Calculated properties

Q: What does r2SCAN ΔSCF on r2SCAN+rVV10 geometries give for a surface Cu atom (bonded to H and 9 Cu; level with the adsorbate-free surface's top heavy atom; one of 2 alike) beside reacted AlH3(NMe3) (split into C3H11AlN (on Cu) and H (on Cu)) on bare (111)-oriented copper surface (coverage 1.14 per nm²) (remark: its lab check passed, but had no case like this; other products may be lower)?
A: The Cu 2p3/2 core-electron binding energy (CEBE) from EF on a scale anchored to one measured line is 932.73 eV, the Cu 2p3/2 core-level shift with respect to the substrate line is -0.08 eV, the Cu 2p3/2 XPS shift due to initial-state effects, measured from the substrate's own peak is -0.17 eV and the final-state contribution to the Cu 2p3/2 core-level shift relative to the substrate peak is 0.09 eV.